DFT results

a crystalline HfTaC2 electrode on amorphous HfSiO4 was studied in r²SCAN (remark: a learned potential made the glass; this method failed its lab check), where its effective work function (EWF) equals 4.238 eV. Within r²SCAN, a crystalline Mo3ZrC4 electrode on amorphous ZrO2 (remark: a learned potential made the glass; this method failed its lab check) is found to have an effective work function (EWF) of 4.009 eV. a crystalline ZrAlN2 electrode on amorphous ZrO2, interfacial oxygen 2 nm⁻² was studied in r²SCAN (remark: a learned potential made the glass; this method failed its lab check), where its effective work function (EWF) equals 3.540 eV. Within r²SCAN, a largely disordered LuZr electrode on amorphous HfO2, interfacial oxygen 7 nm⁻² (remark: a learned potential made the glass; this method failed its lab check) is found to have an effective work function (EWF) of 3.365 eV.